Calculated properties

| crystal | symmetry | case | functional | remark | e²qQ/h for ⁶⁹Ga [MHz] | spin density integrated over the atom's Voronoi cell [electrons] |
|---|---|---|---|---|---|---|
| wurtzite GaN | P63mc | substitutional iron on the gallium site complexed with the nitrogen self-interstitial, charge 0, spin 2, about Cs symmetry, nucleus: Ga with 4 N at 1.94 to 1.96 Å, 3.18 Å from the atom with the most spin | PBEsol on HSE06 geometries | - | -6.26 | 0.002 |
| β-Ga2O3 | C2/m | substitutional carbon on the oxygen site complexed with substitutional iron on the gallium site, charge +1, spin 2, on the Ga site with 6 O at a mean 2.00 Å and the O site with 3 Ga at a mean 1.87 Å, about Cs symmetry, nucleus: Ga with 4 O at 1.83 to 1.86 Å, 3.35 Å from the atom with the most spin, mean of 2 alike | PBEsol on HSE06 geometries | may be spin-contaminated | 16.7 | 0.009 |